Computed values

Task: estimate the RPBE ΔSCF on r2SCAN+rVV10 geometries result for a surface Co atom (bonded to 7 Si, and to Mg of the adsorbate; 0.6 Å below the adsorbate-free surface's top heavy atom) beside intact adsorbed MgCp2 on pristine CoSi<sub>2</sub>(111) terminated by a complete Si–Co–Si triple layer (adsorbed at a surface density of 0.91 × 10¹⁴ per cm²) (remark: its lab check passed, but had no case like this; partly dissociated, with a bond stretched by over 18%).
Answer: E<sub>B</sub>(Co 2p3/2) − E<sub>B</sub>(substrate Co 2p3/2) -0.03 eV

Q: What does PBEsol ΔSCF on r2SCAN+rVV10 geometries give for a surface Co atom (bonded to 9 Co, and to Al of the adsorbate; level with the adsorbate-free surface's top heavy atom; one of 3 alike) beside reacted AlCl3 (split into AlCl (on Co) and 2 × Cl (on Co)) on bare Co(0001) (coverage 1.19 per nm²) (remark: its lab check passed, but had no case like this; other products may be lower; about the mean of a spin-split line)?
A: The E<sub>B</sub>(Co 2p3/2) − E<sub>B</sub>(substrate Co 2p3/2) is -0.13 eV.